Calculated properties

When a C atom (bonded to O and Co, and to Co of the surface) of intact adsorbed Co2(CO)8 on bare CoSi2(111), ending in a Si-Co-Si trilayer (coverage 0.91 per nm²) is calculated with r2SCAN ΔSCF on r2SCAN+rVV10 geometries (remark: not checked against measurements; at best metastable, as a reacted form is lower), the core-level C 1s binding-energy shift (relative to C bonded to O and Co in gaseous Co2(CO)8, a mean over 6 such atoms, after adding the adsorbate-free surface's work function) is -3.51 eV, the initial-state part of the C 1s shift (relative to C bonded to O and Co in gaseous Co2(CO)8, a mean over 6 such atoms, after adding the adsorbate-free surface's work function) is 0.15 eV and the final-state (screening) part of the C 1s shift (relative to C bonded to O and Co in gaseous Co2(CO)8, a mean over 6 such atoms, after adding the adsorbate-free surface's work function) is -3.66 eV.
When a Zn atom (bonded to 5 O; to 6 O without the defect; 3.68 Å from the defect) at an O vacancy holding two H (charge +2; as one H on metal and a hydroxyl; the missing O was bonded to 1 In and 2 Zn; nearest metals Zn at 1.9 Å, Zn at 2.0 Å, In at 2.1 Å, In at 3.3 Å and Ga at 3.4 Å) in amorphous multicomponent oxide with In, Ga and Zn cations in a mole ratio of 3:1:2 is calculated with HSE06 on r2SCAN geometries (remark: such values missed their lab check; a learned potential made the glass), the zinc-67 quadrupolar coupling C_Q is 15.1 MHz.
When a substitutional Be impurity at the Ga site (BeGa) in CuAu-I ordered InGaAs$_{2}$ (In and Ga in alternate (001) planes (the real alloy is mostly random), charge -1, atom: In with 4 As at 2.61 to 2.64 Å, 4.1 Å from the defect) is calculated with HSE06 ΔSCF on r2SCAN geometries (remark: such values missed their lab check, which had only other elements; one k-point can split like atoms by about 0.3 eV), the ΔE$_{B}$(In 3d) relative to the perfect crystal is -0.25 eV.
We ran RPBE//rev-vdW-DF2 on N adlayer on the Ir(100) surface (1.19 nm² cell) (remark: the surface itself rearranges) and found that its average formation energy per adsorbed species at 8.4 per square nanometre, relative to N$_{2}$ in the gas phase is 0.39 eV, its average formation energy per adsorbed species at 10.1 per square nanometre, relative to N$_{2}$ in the gas phase is 0.53 eV, its average formation energy per adsorbed species at 11.8 per square nanometre, relative to N$_{2}$ in the gas phase is 0.66 eV and its average formation energy per adsorbed species at 13.4 per square nanometre, relative to N$_{2}$ in the gas phase is 0.74 eV.
We ran PBEsol ΔSCF on r2SCAN+rVV10 geometries on a C atom (in C2H5Zn; bonded to 2 H, C and Zn) of the adsorbed product of the step ZnEt2 → ZnEt* + Et* on clean Pt(111) surface (coverage 0.94 per nm²) (remark: not checked against measurements; the program warned about the relaxation's electronic state; the product may have lower forms) and found that its core-level C 1s binding-energy shift (relative to C bonded to 2 H, C and Zn in gaseous ZnEt2, after adding the adsorbate-free surface's work function) is -0.93 eV.
When an O atom (bonded to 2 Ga and 1 Zn; 3.64 Å from the defect) at interstitial H (charge -1; as a hydroxyl; nearest metals Ga at 2.4 Å, Ga at 2.7 Å, Ga at 2.7 Å, In at 2.7 Å and In at 2.8 Å) in amorphous multicomponent oxide with In, Ga and Zn cations in a mole ratio of 1:3:2 is calculated with r²SCAN (remark: not checked against measurements; a learned potential made the glass; metals trap two of the electrons, and in HSE06 such forms are almost never as stable as charge +1; without the cell's charged background, about 0.2 eV higher per unit of positive charge; with the core hole its sign may differ), the O 1s binding energy shift without final-state effects, relative to the O average in the defect-free film is -0.10 eV and the initial-state O 1s core-level shift (CLS) from the same atom's binding energy in the pristine structure is 0.06 eV.
When an O atom (bonded to O, and to 2 Ga of the surface) of intact adsorbed O2 on bare GaAs(110) (coverage 0.74 per nm²) is calculated with HSE06 ΔSCF on r2SCAN+rVV10 geometries (remark: not checked against measurements; a bond of the surface opens; less sure, as electrons probably drifted into a level that the hole pulls down), the E$_{B}$(O 1s) − E$_{B}$(O 1s of O bonded to 2 H in gas-phase H$_{2}$O) is -3.23 eV.
We ran G0W0@ωB97X-D3(BJ)//ωB97X-D3(BJ) on gaseous Si(CF3)F2 (name: difluoro(trifluoromethyl)silicon) (remark: not checked against measurements) and found that its E$_{B}$ of occupied level 1 (numbered from the HOMO, degenerate levels grouped) is 10.5 eV, its E$_{B}$ of occupied level 2 (numbered from the HOMO, degenerate levels grouped) is 13.4 eV, its E$_{B}$ of occupied level 3 (numbered from the HOMO, degenerate levels grouped) is 14.0 eV, its E$_{B}$ of occupied level 4 (numbered from the HOMO, degenerate levels grouped) is 15.6 eV, its E$_{B}$ of occupied level 5 (numbered from the HOMO, degenerate levels grouped) is 16.2 eV and its E$_{B}$ of occupied level 6 (numbered from the HOMO, degenerate levels grouped) is 16.5 eV.